Computed values

Q: What does DFT-PBEsol give for threefold-coordinated F adjacent to Y in 2 nm HfO2 on 1.17 nm SiO2?
A: The equivalent oxide thickness is 1.62 nm.